| Compound | Symmetry | Case | Theory | Remark | Enthalpy of formation [eV per atom] |
|---|---|---|---|---|---|
| spinel SnGe2N4 | - | - | PET-MAD-S 1.6 (machine-learned potential) | - | 0.00 |
| magnesium lead bromide MgPbBr4 | P2/m, no. 10 | 2D form, 1 layer | MACE-MPA-0+D3(BJ) (machine-learned potential) | - | -1.41 |
| Y-Ti-Sn compound YTi6Sn4 | R-3m, no. 166 | - | DFT-PBEsol | - | -0.50 |
| Ca-Ti-In compound CaTi2In4 | I4/mmm, no. 139 | - | DFT-r2SCAN | - | -0.34 |
| Ta-W compound TaW8 | I4/mmm, no. 139 | - | DFT-r2SCAN | - | -0.05 |
| Li2ZnSiS2Te2 | C2, no. 5 | - | DFT-r2SCAN | - | -0.87 |
| radium silver tin selenide RaAg2SnSe4 | I222, no. 23 | - | DFT-HSE06 | - | -0.85 |
| CsKCdPbO4 | P2/m, no. 10 | - | DFT-PBEsol | - | -1.17 |
| HfTaPt2Si2 | Pmn21 | - | PET-OMAD-S (machine-learned potential) | - | -0.97 |
| titanium osmium ruthenium silicide Ti2OsRu3Si2 | Pn-3m, no. 224 | - | MS-PBEl | - | -0.87 |
| hafnium zirconium niobium nitride HfZr2NbN4 | P4/mmm, no. 123 | - | DFT-r2SCAN | - | -1.72 |
| iridium nickel germanide Ir7NiGe4 | C2/m, no. 12 | - | N12 | doubtful: it includes the strain energy of another functional's geometry | -0.24 |